Computed values

CsAcSe2 (P63/mmc), -0.8% biaxial strain in the (11-20) plane by r²SCAN → ε_⊥ (normal to the (11-20) plane) 0.577 %
hexagonal BiTeF (P6_3mc), (0001) biaxial strain, ε = -1% by r2SCAN+D3(BJ)-ATM → relative permittivity ε_r (electronic contribution, averaged over directions) 8.030, direction-averaged n(0) 2.834